Computed values

Formula & Space group & Method & Rms displacement along one axis at 0 K (Rb) [Å] & Rms displacement along one axis at 0 K (Mg) [Å] & Rms displacement along one axis at 0 K (P) [Å] \\
\hline
RbMgP & P4/nmm & r²SCAN+rVV10 & 0.052 & 0.057 & 0.053 \\